[ωB97M-V//ωB97X-D3(BJ)] gas-phase dissociation BMe2(NMe2)⁺ → BMe(NMe2)⁺ + CH3 (remark: not checked against measurements): dissociation energy at 0 K = 1.56 eV